Simulation summary

* Li2Mg3Ga8O16 (Pm), no spin: DFT (r2SCAN) density 5.22 g/cm³, cohesive energy 4.89 eV/atom
* Pd6AuZn (Fm-3m): DFT (PBEsol) density 12.75 g/cm³, energy above competing phases 11 meV/atom, states at Fermi level 1.00 per eV per atom